(101̄) Tl₂HfTe₃ surface in P2₁/m / DFT (r2SCAN) / γ_surf 0.14 J/m^2
Rb₂AgCrCl₆ in P3̄m1 / DFT (r2SCAN) / average volume per atom 28.1 Å^3/atom
Bi₂Ge₃S₆ in R3m / r²SCAN+rVV10 / density 5.45 g/cm³ / formation energy ΔEcp relative to the most competing phases 130 meV/atom / E_coh per atom 3.49 eV atom⁻¹ / total density of states (TDOS) at EF 0.16 per eV per atom
CaZn(CO₃)₂ in R3̄ / DFT (r2SCAN) / average volume per atom 10.7 Å^3/atom